Simulation summary

triclinic C14H14N2NiO5S2 (space group #2) / r²SCAN+rVV10 / field gradient Vzz (Ni): -5.44 ×10²¹ V/m² / field gradient's asymmetry (Ni): 0.59 / quadrupole coupling size (Ni): 21.3 MHz / highest NQR line (Ni): 11.3 MHz
hexagonal CaMg15 (space group #187) / r²SCAN / resistivity times mean free path along worst axis: 18.4 ×10⁻¹⁶ Ω m²